DFT results

SrZrO3 perovskite (1 Ga replacing Zr, 1 H interstitial, 8-f.u. cell), lowest-energy configuration found, zero stress, space group P1, pseudocubic axes with a ≤ b ≤ c / PBEsol on r2SCAN+rVV10 geometries (remark: not checked against measurements) / average Born effective charge of Ga along the a axis: 3.83 e / average Born effective charge of Ga along the b axis: 3.92 e / Born effective charge along c averaged over all Ga ions: 3.52 e / average Born effective charge of O along the a axis: -2.74 e / average Born effective charge of O along the b axis: -2.72 e / Born effective charge along c averaged over all O ions: -2.69 e